Within DFT-PBEsol, ordered ZnS₀.₅Se₀.₅ [Cm] (remark: doubtful: it relaxed to a cell whose proportions differ from the given one's by over 8%) is found to have a computed widest gap near the Fermi level of 1.557 eV and a computed gap between filled and empty levels of 1.557 eV.